Relaxed structures from a DFT study of these cases:
- an O vacancy with added H near the interface of amorphous ZrO2 on amorphous Al2O3
- an O vacancy near the interface of amorphous ZrO2 on amorphous Al2O3

They can include metastable forms and reference structures, such as a clean host or a free molecule. Learned potentials proposed many of the starting structures, and made any amorphous part.

A periodic cell (Al52HO157Zr40, charge +1), relaxed in HSE06:
250
Lattice="11 0 0 0 11 0 0 0 23.5601" pbc="T T T"
Al 3.283 7.125 0.084
O 0.699 4.5 0.152
Zr 0.019 6.544 0.169
Zr 4.611 2.237 0.428
Zr 1.1 9.457 0.383
O 9.603 3.075 0.523
O 7.105 7.244 0.489
O 2.291 0.142 0.581
O 3.731 5.405 0.556
Zr 8.111 1.796 0.809
Zr 4.466 9.974 1.033
O 10.087 8.261 1.063
Zr 8.047 8.877 1.053
O 1.641 7.553 1.277
O 4.366 7.754 1.428
O 8.546 10.937 1.42
O 7.42 4.984 1.597
O 0.849 1.935 1.679
O 6.298 9.773 1.73
Zr 5.341 5.763 1.893
O 4.351 1.06 1.994
O 4.988 3.656 2.006
O 10.227 5.838 2.115
Zr 10.994 3.797 2.163
O 0.75 9.804 2.378
O 6.973 1.636 2.618
O 3.317 9.852 2.686
Zr 2.066 0.569 2.762
O 1.599 4.301 3.089
Zr 10.676 8.029 3.059
O 8.497 8.939 3.113
Zr 2.997 7.913 3.24
Zr 7.412 10.767 3.344
Zr 8.286 5.343 3.396
O 3.943 6.124 3.379
O 6.665 6.698 3.374
Zr 5.164 2.385 3.598
O 9.475 3.577 3.563
O 1.292 7.044 3.905
O 3.304 1.541 4.131
O 6.954 3.941 4.219
O 8.983 0.657 4.287
O 9.42 6.952 4.383
O 0.963 0.717 4.454
O 6.13 9.643 4.5
Zr 2.656 4.983 4.591
O 4.404 3.913 4.694
Zr 7.493 7.957 4.879
O 10.966 8.944 4.945
Zr 8.347 2.489 5.013
O 3.512 8.421 5.12
O 6.405 1.551 5.218
Zr 10.41 10.79 5.537
O 1.823 3.391 5.649
O 7.557 5.994 5.694
O 8.598 9.5 5.745
Zr 2.313 1.396 5.954
Zr 5.852 4.766 5.96
Zr 10.928 7.151 6.074
O 1.629 5.923 6.167
Zr 4.802 9.47 6.158
O 10.053 1.938 6.261
O 10.249 5.174 6.295
O 4.117 0.435 6.405
O 4.191 5.924 6.451
O 7.774 3.48 6.69
O 6.506 8.345 6.658
O 1.268 10.857 6.763
O 4.922 3.316 7.194
Zr 0.784 4.124 7.217
Zr 5.797 1.463 7.373
O 1.143 8.095 7.448
Zr 8.546 5.243 7.509
O 7.813 0.807 7.576
Zr 7.832 9.706 7.595
O 9.939 10.472 7.618
Zr 2.913 6.895 7.652
O 9.458 7.271 7.69
O 1.652 2.315 7.918
O 6.482 5.348 7.931
O 3.811 8.729 7.967
O 5.85 10.394 7.957
Zr 9.582 1.609 8.224
O 10.078 3.714 8.418
Zr 0.764 9.873 8.449
O 1.602 5.444 8.549
Zr 5.19 4.302 9.005
O 4.176 1.09 9.108
O 6.276 2.483 9.138
O 4.112 6.086 9.43
O 0.044 0.755 9.52
O 8.639 5.544 9.543
O 8.381 9.235 9.501
Zr 4.353 10.05 9.517
O 2.256 10.507 9.693
Zr 2.223 1.775 9.817
O 3.319 3.63 9.758
Zr 9.485 7.404 9.905
O 8.978 2.161 10.097
O 0.084 8.708 10.057
O 5.767 8.476 10.248
O 2.313 7.375 10.364
Zr 2.218 5.262 10.464
O 0.919 3.659 10.642
Zr 9.645 4.035 10.591
Zr 5.428 1.846 10.838
O 5.826 10.918 10.806
O 5.655 4.048 11.03
O 10.654 6.034 11.085
Zr 4.356 7.332 11.087
Zr 7.306 9.578 11.218
Zr 10.197 0.84 11.443
O 3.606 9.178 11.414
O 3.595 1.66 11.493
O 8.38 7.738 11.559
Zr 1.518 8.928 11.618
O 1.248 1.387 11.788
O 8.235 0.331 11.925
O 8.316 4.403 12.137
O 10.191 2.718 12.229
O 3.306 5.89 12.21
H 6.131 6.689 12.342
O 10.923 10.082 12.314
Al 0.889 3.147 12.382
Al 6.654 4.05 12.41
O 6.407 2.258 12.815
Al 10.81 6.248 12.852
Al 2.693 1.198 12.951
O 1.151 7.442 13.017
Al 7.571 7.274 13.139
O 0.709 4.763 13.205
O 7.051 9.059 13.18
O 2.09 10.449 13.426
Al 8.14 1.342 13.468
O 2.188 2.862 13.579
O 9.157 6.295 13.681
O 4.226 0.65 13.812
O 9.823 0.76 13.847
Al 2.804 6.56 13.822
O 6.681 4.691 14.034
O 3.581 8.186 14.097
Al 0.299 10.671 14.077
Al 8.485 4.604 14.19
Al 5.589 1.584 14.33
O 8.628 2.834 14.412
Al 3.583 10.012 14.431
O 6.985 0.507 14.583
O 4.417 5.899 14.657
Al 6.862 9.738 14.804
Al 1.511 4.061 14.856
O 6.804 7.289 14.914
O 0.827 1.179 15.112
Al 10.201 2.119 15.092
O 1.97 5.803 15.249
Al 4.937 7.57 15.182
Al 5.451 4.676 15.302
O 5.199 9.5 15.387
O 10.782 9.639 15.41
O 5.239 2.881 15.489
O 10.792 3.844 15.472
O 8.192 9.219 15.839
O 8.432 5.204 15.986
O 3.041 10.763 15.952
Al 8.186 7.36 16.121
Al 2.169 1.308 16.244
O 2.359 3.164 16.185
O 9.953 7.099 16.403
O 9.578 1.227 16.487
Al 10.217 5.192 16.63
Al 9.312 10.427 16.562
Al 0.043 8.463 16.703
O 4.349 7.403 16.842
Al 2.223 6.232 16.994
O 5.852 4.896 17.06
Al 4.334 10.324 17.179
O 5.256 0.781 17.315
Al 5.48 2.45 17.275
O 1.615 7.911 17.341
O 7.225 2.855 17.515
Al 7.635 4.652 17.519
O 0.687 5.498 17.544
O 7.348 7.176 17.694
Al 8.471 1.657 17.758
O 10.344 9.711 17.827
O 8.008 10.975 17.831
O 2.455 1.522 17.948
Al 2.52 3.366 17.973
Al 5.609 7.655 18.015
O 9.558 4.364 18.119
O 3.172 5.176 18.058
O 5.548 9.388 18.197
O 2.972 10.063 18.402
O 4.386 3.168 18.56
Al 4.878 4.988 18.625
Al 2.124 8.648 18.882
Al 6.914 10.214 18.933
O 1.145 3.539 19.142
Al 0.124 5.039 19.233
O 9.084 2.057 19.326
O 7.59 5.108 19.255
O 5.29 6.59 19.357
Al 10.676 10.375 19.44
Al 2.655 0.494 19.46
Al 7.995 6.938 19.471
O 9.726 6.822 19.674
O 7.659 8.822 19.725
O 0.834 0.628 19.766
Al 8.787 3.831 19.787
O 0.66 8.972 19.839
O 1.113 6.225 20.176
O 3.025 7.914 20.178
O 6.669 0.416 20.283
Al 0.975 2.308 20.401
O 5.308 4.432 20.442
O 2.728 1.998 20.467
Al 3.947 3.215 20.588
Al 10.997 7.536 20.609
O 9.422 10.788 20.579
Al 8.228 1.277 20.724
O 10.235 4.214 20.747
O 3.717 10.625 20.769
Al 2.674 6.304 21.021
O 7.805 3.038 21.067
Al 5.687 6.071 21.176
O 7.24 6.937 21.184
Al 5.241 0.276 21.449
O 2.957 4.521 21.359
Al 7.219 8.671 21.428
Al 3.937 8.871 21.393
O 5.033 2.224 21.606
O 5.636 9.356 21.702
Al 6.345 3.454 21.851
O 4.297 6.946 21.943
O 0.426 2.399 22.111
O 0.044 8.043 22.314
Al 9.492 10.627 22.329
O 8.43 1.01 22.498
Al 10.321 3.84 22.561
O 6.347 5.059 22.597
O 8.375 9.289 22.606
O 1.93 6.342 22.676
O 9.392 5.483 22.956
Al 2.468 4.541 23.128
O 3.095 8.92 23.058
O 0.024 10.936 23.09
O 5.061 0.347 23.227
Al 1.245 1.531 23.506
O 6.552 2.69 23.515
O 2.741 2.77 23.452
Al 7.72 5.688 23.517

A periodic cell (Al52HO157Zr40, net moment 1 μB), relaxed in HSE06:
250
Lattice="11 0 0 0 11 0 0 0 23.5601" pbc="T T T"
O 0.703 4.5 0.146
Al 3.283 7.124 0.072
Zr 0.025 6.545 0.165
Zr 4.612 2.241 0.43
Zr 1.105 9.459 0.382
O 9.603 3.077 0.518
O 3.733 5.401 0.541
O 7.125 7.244 0.48
O 2.29 0.148 0.569
Zr 8.112 1.8 0.807
Zr 4.477 9.972 1.017
O 10.101 8.262 1.061
Zr 8.059 8.876 1.05
O 1.661 7.553 1.248
O 4.38 7.748 1.406
O 8.559 10.94 1.406
O 7.423 4.977 1.597
O 0.851 1.937 1.675
O 6.31 9.774 1.71
Zr 5.341 5.757 1.888
O 4.356 1.058 1.987
O 4.989 3.652 2
O 10.238 5.842 2.108
Zr 10.996 3.804 2.169
O 0.755 9.8 2.373
O 6.973 1.635 2.603
O 3.315 9.852 2.648
Zr 2.065 0.568 2.759
O 1.597 4.302 3.092
Zr 10.68 8.02 3.067
O 8.505 8.941 3.105
Zr 3.006 7.909 3.213
Zr 7.422 10.77 3.338
Zr 8.276 5.34 3.411
O 3.948 6.114 3.362
O 6.666 6.701 3.357
Zr 5.163 2.377 3.6
O 9.474 3.578 3.564
O 1.306 7.041 3.87
O 3.3 1.537 4.122
O 6.949 3.936 4.215
O 8.988 0.655 4.285
O 0.961 0.713 4.448
O 9.418 6.947 4.38
O 6.147 9.644 4.475
Zr 2.66 4.992 4.603
O 4.401 3.904 4.684
Zr 7.489 7.963 4.874
O 10.972 8.933 4.946
Zr 8.345 2.483 5.021
O 3.529 8.449 5.057
O 6.407 1.543 5.203
Zr 10.414 10.783 5.543
O 1.827 3.398 5.649
O 7.547 5.991 5.679
O 8.606 9.494 5.74
Zr 2.305 1.399 5.959
Zr 5.84 4.761 5.96
Zr 10.904 7.151 6.101
Zr 4.795 9.485 6.145
O 1.614 5.931 6.156
O 10.05 1.94 6.256
O 10.232 5.17 6.295
O 4.109 0.452 6.394
O 4.168 5.919 6.402
O 6.505 8.351 6.641
O 7.764 3.484 6.686
O 1.261 10.861 6.764
O 4.908 3.316 7.189
Zr 0.774 4.126 7.222
Zr 5.78 1.457 7.395
Zr 8.53 5.239 7.515
O 1.135 8.094 7.453
O 7.811 0.819 7.568
Zr 2.914 6.894 7.649
Zr 7.827 9.716 7.59
O 9.934 10.477 7.614
O 9.444 7.267 7.681
O 1.638 2.314 7.912
O 6.46 5.351 7.922
O 3.812 8.723 7.856
O 5.852 10.396 7.942
Zr 9.587 1.606 8.226
O 10.065 3.714 8.415
O 1.544 5.466 8.539
Zr 0.769 9.862 8.467
Zr 5.154 4.309 9.009
O 4.144 1.073 9.128
O 6.259 2.484 9.131
O 4.05 6.077 9.385
O 0.052 0.753 9.514
O 8.629 5.543 9.544
O 8.375 9.239 9.488
Zr 4.392 9.919 9.548
O 3.292 3.629 9.73
O 2.243 10.434 9.733
Zr 2.253 1.755 9.809
Zr 9.48 7.411 9.913
O 8.981 2.16 10.091
O 0.043 8.728 10.052
O 5.822 8.5 10.265
O 2.238 7.403 10.389
Zr 2.198 5.295 10.457
Zr 9.645 4.038 10.595
O 0.894 3.691 10.655
Zr 5.411 1.829 10.826
O 5.842 10.923 10.814
O 5.641 4.053 11.018
O 10.633 6.042 11.098
Zr 4.332 7.391 11.08
Zr 7.328 9.596 11.225
Zr 10.211 0.839 11.437
O 3.589 1.721 11.517
O 8.415 7.77 11.575
Zr 1.535 8.948 11.611
O 3.613 9.219 11.561
O 1.252 1.396 11.778
O 8.247 0.348 11.932
O 8.311 4.398 12.148
O 10.183 2.709 12.232
O 3.214 5.887 12.197
H 6.216 6.612 12.323
O 10.919 10.094 12.32
Al 0.879 3.161 12.382
Al 6.636 4.072 12.4
O 6.406 2.269 12.808
Al 10.798 6.262 12.863
Al 2.685 1.21 12.953
O 1.125 7.46 13.049
Al 7.566 7.27 13.129
O 0.66 4.76 13.236
O 7.033 9.053 13.181
Al 8.145 1.355 13.467
O 2.068 10.48 13.459
O 2.161 2.864 13.594
O 9.139 6.3 13.693
O 4.225 0.651 13.801
Al 2.76 6.575 13.808
O 9.817 0.762 13.868
O 6.667 4.665 14.048
Al 0.291 10.678 14.084
Al 8.47 4.603 14.181
O 3.54 8.185 14.155
Al 5.588 1.589 14.306
O 8.63 2.838 14.424
Al 3.571 10.016 14.423
O 6.979 0.509 14.578
O 4.401 5.889 14.646
Al 6.85 9.736 14.8
Al 1.493 4.068 14.861
O 6.783 7.287 14.92
O 0.813 1.183 15.141
Al 10.197 2.12 15.106
Al 4.915 7.556 15.183
Al 5.429 4.663 15.298
O 1.958 5.804 15.254
O 5.191 9.503 15.401
O 10.77 9.642 15.417
O 5.227 2.86 15.499
O 10.789 3.836 15.505
O 8.182 9.217 15.837
O 8.426 5.205 15.989
O 3.059 10.793 15.952
Al 8.175 7.353 16.109
Al 2.169 1.321 16.244
O 2.361 3.176 16.188
O 9.944 7.098 16.406
O 9.569 1.225 16.497
Al 10.213 5.195 16.633
Al 9.305 10.424 16.557
Al 0.034 8.462 16.702
O 4.332 7.38 16.847
Al 2.227 6.238 16.991
O 5.84 4.889 17.058
Al 4.338 10.325 17.172
Al 5.476 2.442 17.283
O 1.608 7.914 17.339
O 5.267 0.771 17.388
O 7.22 2.857 17.521
Al 7.624 4.655 17.515
O 0.687 5.504 17.548
O 7.341 7.171 17.69
Al 8.461 1.653 17.76
O 10.333 9.708 17.83
O 8 10.972 17.829
O 2.456 1.531 17.948
Al 2.514 3.374 17.973
Al 5.602 7.644 18.008
O 9.56 4.37 18.127
O 3.164 5.178 18.068
O 5.535 9.373 18.195
O 2.966 10.065 18.392
O 4.381 3.171 18.567
Al 4.873 4.987 18.625
Al 2.12 8.652 18.876
Al 6.892 10.22 18.922
O 1.141 3.539 19.144
Al 0.121 5.038 19.23
O 9.084 2.057 19.324
O 7.586 5.111 19.252
O 5.287 6.586 19.356
Al 10.673 10.375 19.437
Al 2.657 0.495 19.451
Al 7.99 6.946 19.463
O 9.72 6.834 19.674
O 7.65 8.831 19.715
O 0.834 0.627 19.759
Al 8.784 3.834 19.783
O 0.66 8.975 19.838
O 1.108 6.227 20.171
O 3.024 7.914 20.168
O 6.668 0.416 20.282
Al 0.975 2.304 20.399
O 5.31 4.432 20.443
O 2.727 1.994 20.468
Al 3.948 3.213 20.579
Al 10.994 7.538 20.606
O 9.423 10.791 20.578
Al 8.226 1.277 20.72
O 10.23 4.217 20.746
O 3.722 10.624 20.756
Al 2.674 6.302 21.008
O 7.8 3.038 21.058
Al 5.691 6.072 21.173
O 7.238 6.945 21.173
O 2.955 4.519 21.346
Al 5.24 0.28 21.443
Al 7.22 8.678 21.421
Al 3.939 8.871 21.383
O 5.033 2.224 21.596
O 5.636 9.357 21.7
Al 6.343 3.457 21.847
O 4.298 6.945 21.931
O 0.425 2.4 22.106
O 0.044 8.042 22.309
Al 9.491 10.632 22.328
O 8.429 1.014 22.492
Al 10.323 3.843 22.56
O 6.357 5.063 22.592
O 8.377 9.291 22.599
O 1.932 6.338 22.661
O 9.397 5.484 22.953
O 3.1 8.923 23.044
Al 2.469 4.54 23.116
O 0.025 10.936 23.084
O 5.063 0.353 23.217
O 2.742 2.772 23.444
Al 1.245 1.534 23.504
O 6.551 2.692 23.507
Al 7.729 5.681 23.523

A periodic cell (Al52HO157Zr40, net moment 1 μB), relaxed in HSE06:
250
Lattice="11 0 0 0 11 0 0 0 23.5601" pbc="T T T"
O 0.708 4.513 0.149
Al 3.28 7.138 0.081
Zr 0.02 6.558 0.167
Zr 4.627 2.237 0.418
Zr 1.104 9.469 0.384
O 9.61 3.085 0.518
O 3.734 5.413 0.545
O 7.123 7.27 0.473
O 2.291 0.152 0.573
Zr 8.125 1.787 0.801
Zr 4.481 9.979 1.043
O 10.095 8.281 1.052
Zr 8.043 8.919 1.054
O 1.661 7.561 1.255
O 4.376 7.758 1.421
O 8.585 10.942 1.398
O 7.416 5 1.588
O 0.862 1.955 1.671
O 6.311 9.812 1.736
Zr 5.332 5.763 1.89
O 4.34 1.055 1.98
O 4.99 3.65 1.997
O 10.219 5.854 2.101
Zr 0.005 3.818 2.165
O 0.743 9.82 2.374
O 6.951 1.612 2.546
O 3.305 9.85 2.676
Zr 2.073 0.584 2.753
O 1.595 4.327 3.105
Zr 10.636 8.071 3.06
O 8.496 8.949 3.104
Zr 2.977 7.911 3.233
Zr 8.283 5.349 3.387
O 3.927 6.113 3.363
O 6.652 6.7 3.366
Zr 7.424 10.794 3.424
Zr 5.187 2.356 3.578
O 9.483 3.607 3.558
O 1.243 7.107 3.899
O 3.301 1.56 4.107
O 9.07 0.731 4.175
O 6.954 3.929 4.201
O 9.393 6.96 4.377
O 6.082 9.581 4.438
O 0.979 0.731 4.453
Zr 2.701 4.955 4.617
O 4.431 3.874 4.697
Zr 7.467 7.962 4.854
Zr 8.351 2.498 4.996
O 10.889 8.964 4.965
O 6.506 1.432 5.079
O 3.485 8.401 5.103
Zr 10.395 10.836 5.516
O 8.48 9.674 5.645
O 1.832 3.385 5.658
O 7.532 5.993 5.69
Zr 2.329 1.395 5.953
Zr 5.864 4.736 5.97
O 1.624 5.919 6.127
Zr 10.929 7.15 6.051
Zr 4.793 9.473 6.123
O 4.147 0.44 6.32
O 10.005 1.93 6.266
O 10.229 5.181 6.291
O 4.175 5.886 6.393
O 6.52 8.343 6.632
O 7.744 3.496 6.669
O 1.263 10.878 6.761
O 4.915 3.283 7.204
Zr 0.762 4.134 7.215
O 1.126 8.095 7.426
Zr 5.722 1.423 7.512
Zr 8.522 5.258 7.51
Zr 2.919 6.904 7.605
O 9.423 7.3 7.648
Zr 7.818 9.729 7.563
O 9.911 10.472 7.578
O 7.764 0.834 7.673
O 1.6 2.323 7.913
O 3.8 8.729 7.867
O 5.833 10.353 7.929
O 6.452 5.325 7.951
Zr 9.563 1.612 8.246
O 10.043 3.725 8.406
Zr 0.749 9.871 8.438
O 1.531 5.488 8.514
O 4.056 1.033 8.937
Zr 5.119 4.293 9.023
O 6.191 2.483 9.236
O 4.018 6.086 9.349
O 0 0.73 9.512
O 8.638 5.573 9.546
O 8.357 9.236 9.472
Zr 4.359 9.976 9.535
O 2.216 10.432 9.734
Zr 2.302 1.772 9.762
O 3.256 3.651 9.751
Zr 9.489 7.443 9.884
O 0.033 8.751 10.038
O 8.97 2.193 10.114
O 5.811 8.505 10.292
Zr 2.14 5.337 10.444
O 2.213 7.436 10.378
O 0.856 3.727 10.633
Zr 9.662 4.061 10.592
O 5.868 10.977 10.702
Zr 4.285 7.419 11.01
Zr 5.6 1.905 11.069
O 5.652 4.159 11.053
O 10.675 6.075 11.078
Zr 7.315 9.622 11.196
Zr 10.214 0.867 11.448
O 3.708 1.669 11.472
O 3.614 9.263 11.52
O 8.455 7.812 11.582
Zr 1.537 8.998 11.588
O 1.313 1.434 11.725
O 8.256 0.347 11.928
O 10.21 2.735 12.241
O 8.35 4.481 12.156
O 3.225 5.914 12.163
Al 6.646 4.766 12.291
H 6.445 6.484 12.281
O 10.938 10.127 12.314
Al 0.913 3.175 12.357
Al 10.846 6.282 12.847
Al 2.744 1.223 12.911
O 6.482 2.165 12.891
O 1.155 7.489 13.04
O 0.718 4.781 13.21
Al 7.73 7.362 13.181
O 7.04 9.066 13.171
O 2.095 10.506 13.436
Al 8.135 1.37 13.486
O 2.206 2.872 13.562
O 9.205 6.331 13.709
O 4.26 0.652 13.81
Al 2.779 6.596 13.781
O 9.835 0.777 13.855
O 6.692 4.671 14.04
O 3.567 8.2 14.133
Al 0.317 10.701 14.08
Al 8.487 4.578 14.163
Al 5.632 1.564 14.364
O 8.661 2.84 14.446
Al 3.589 10.026 14.415
O 4.45 5.903 14.597
O 7.033 0.489 14.658
Al 1.534 4.075 14.842
Al 6.877 9.725 14.817
O 6.836 7.303 14.89
O 0.838 1.198 15.13
Al 10.223 2.129 15.102
O 2.006 5.812 15.239
Al 4.939 7.566 15.165
Al 5.449 4.659 15.283
O 5.213 9.495 15.399
O 10.8 9.651 15.405
O 5.245 2.865 15.511
O 10.826 3.851 15.482
O 8.223 9.199 15.833
O 3.072 10.788 15.946
O 8.451 5.218 15.977
Al 8.211 7.338 16.117
Al 2.194 1.327 16.234
O 2.39 3.18 16.174
O 9.979 7.101 16.409
O 9.603 1.228 16.497
Al 9.327 10.429 16.548
Al 10.243 5.197 16.62
Al 0.062 8.472 16.693
O 4.359 7.369 16.827
O 5.861 4.896 17.047
Al 2.255 6.244 16.981
Al 4.35 10.329 17.171
Al 5.495 2.448 17.287
O 1.634 7.92 17.334
O 5.279 0.776 17.363
O 7.241 2.859 17.516
Al 7.646 4.657 17.503
O 0.716 5.505 17.537
O 7.357 7.173 17.683
Al 8.482 1.654 17.75
O 10.358 9.716 17.82
O 8.017 10.972 17.818
O 2.472 1.537 17.94
Al 2.532 3.38 17.964
Al 5.618 7.645 17.998
O 9.581 4.375 18.114
O 3.188 5.181 18.058
O 5.551 9.375 18.185
O 2.98 10.072 18.391
O 4.399 3.174 18.565
Al 4.895 4.99 18.619
Al 2.134 8.657 18.876
Al 6.911 10.218 18.917
O 1.158 3.546 19.136
Al 0.138 5.045 19.221
O 7.603 5.112 19.24
O 9.099 2.06 19.316
O 5.303 6.593 19.349
Al 2.667 0.504 19.449
Al 10.688 10.382 19.43
Al 8.002 6.944 19.461
O 9.733 6.835 19.668
O 7.662 8.828 19.711
O 0.846 0.637 19.755
Al 8.8 3.836 19.775
O 0.671 8.98 19.834
O 1.122 6.234 20.166
O 3.036 7.921 20.169
O 6.678 0.419 20.27
Al 0.986 2.315 20.396
O 5.32 4.439 20.439
O 2.738 2.004 20.463
Al 3.959 3.221 20.58
Al 0.005 7.543 20.603
O 9.433 10.793 20.568
Al 8.236 1.281 20.71
O 10.244 4.221 20.74
O 3.728 10.631 20.756
O 7.809 3.043 21.046
Al 2.683 6.311 21.012
Al 5.696 6.078 21.172
O 7.249 6.943 21.171
O 2.966 4.528 21.348
Al 5.251 0.28 21.44
Al 7.23 8.678 21.418
Al 3.946 8.878 21.388
O 5.044 2.228 21.594
O 5.646 9.361 21.686
Al 6.358 3.461 21.845
O 4.305 6.952 21.934
O 0.437 2.412 22.105
O 0.048 8.05 22.305
Al 9.5 10.634 22.32
O 8.439 1.018 22.479
Al 10.327 3.851 22.56
O 6.36 5.069 22.589
O 8.381 9.3 22.592
O 1.935 6.348 22.663
O 9.398 5.494 22.948
O 3.104 8.93 23.049
Al 2.474 4.549 23.117
O 0.036 10.944 23.072
O 5.064 0.345 23.215
O 2.755 2.779 23.441
Al 1.254 1.543 23.501
O 6.562 2.694 23.498
Al 7.726 5.709 23.513
